Computed values

| formula | space group | method | result |
|---|---|---|---|
| Ca2TiO4 | I4/mmm | HSE | calculated direct gap Eg,dir 3.745 eV; median optical transition energy 8.783 eV |
| Pb2AlTaO6 | P4/mmm | rMS-RPBEl | calculated direct gap Eg,dir 1.683 eV |
| Pd2SiS6 | C2/m | HSE06+D3(BJ) | calculated direct gap Eg,dir 1.424 eV; harmonic mean of the directional hole effective masses 1.070 m₀; median optical transition energy 3.104 eV |
| MgLu2SiSe6 | R-3 | HSE | calculated direct gap Eg,dir 1.404 eV |